When a 5-layer stack of MoS2 in AbA BcB CaC AbA BcB stacking (sites lettered from the bottom, anions in capitals) is calculated with r2SCAN+rVV10 (remark: not checked against measurements), the absolute Γ-point VBM position (referenced to the vacuum above) is -5.605 eV, the projected weight of the highest-energy valence band state on layer 1 from the bottom is 1 %, the projected weight of the highest-energy valence band state on layer 2 from the bottom is 9 %, the projected weight of the highest-energy valence band state on layer 3 from the bottom is 30 %, the projected weight of the highest-energy valence band state on layer 4 from the bottom is 44 % and the projected weight of the highest-energy valence band state on layer 5 from the bottom is 16 %. We ran optB86b-vdW on a 5-layer stack of BN in Ab Ca Bc Ca Ab stacking (sites lettered from the bottom, anions in capitals) (remark: not checked against measurements) and found that its valence band maximum with respect to the top-surface vacuum level is -5.772 eV and its CB edge position vs. top vacuum level is -1.572 eV. We ran HSE06 on r2SCAN+rVV10 geometries on a parallel bilayer of MoSe2 on WSe2 in AbA CaC stacking (sites lettered from the bottom, anions in capitals, strained to a common lattice) (remark: not checked against measurements) and found that its VBM at K relative to the vacuum level above is -5.464 eV, its projected weight of the highest-energy valence band state on layer 1 from the bottom is 99 %, its projected weight of the highest-energy valence band state on layer 2 from the bottom is 1 %, its energy of the conduction band bottom at K with the top-side vacuum level set to zero is -3.807 eV, its CBM weight on layer 1 from the bottom is 0.00 % and its CBM weight on layer 2 from the bottom is 100 %. When a Ga₂S₃ monolayer in the α-In₂Se₃ structural family (at +1% biaxial strain, relaxed from a polar start, fourfold metal below and sixfold above) is calculated with LDA (remark: not checked against measurements), the valence band maximum with respect to the top-surface vacuum level is -6.996 eV and the CB edge position vs. top vacuum level is -5.334 eV. We ran optB86b-vdW on an AbA BaC-stacked antiparallel heterobilayer of HfS₂ on H-MoTe₂ (sites lettered from the bottom, anions in capitals, strained to a common lattice) (remark: not checked against measurements; rough, as the gap is nearly or fully closed) and found that its valence band maximum with respect to the top-surface vacuum level is -5.394 eV and its CB edge position vs. top vacuum level is -5.384 eV. We ran LDA on 3R-stacked bilayer WS₂ (AbA BcB) (under a vertical pressure of 4 GPa, sites lettered from the bottom, anions in capitals) (remark: not checked against measurements) and found that its valence band maximum with respect to the top-surface vacuum level is -5.263 eV and its CB edge position vs. top vacuum level is -4.223 eV. When a 4-layer stack of GaSe in AbbA BccB AbbA BccB stacking (sites lettered from the bottom, anions in capitals) is calculated with HSE06 on r2SCAN+rVV10 geometries (remark: not checked against measurements), the VBM energy at 0.08 of the Γ→M path referenced to the vacuum level above is -5.735 eV, the projected weight of the highest-energy valence band state on layer 1 from the bottom is 14 %, the projected weight of the highest-energy valence band state on layer 2 from the bottom is 36 %, the projected weight of the highest-energy valence band state on layer 3 from the bottom is 36 %, the projected weight of the highest-energy valence band state on layer 4 from the bottom is 14 % and the conduction band minimum at Γ relative to the top vacuum level is -3.610 eV. When bilayer Ga₂Se₃ in the α-In₂Se₃ structure with oppositely polarized layers (tetrahedral sides inward, AcBbA BcCaB stacking) (sites lettered from the bottom, anions in capitals) is calculated with rev-vdW-DF2 (remark: not checked against measurements), the valence band maximum with respect to the top-surface vacuum level is -6.175 eV and the CB edge position vs. top vacuum level is -5.491 eV.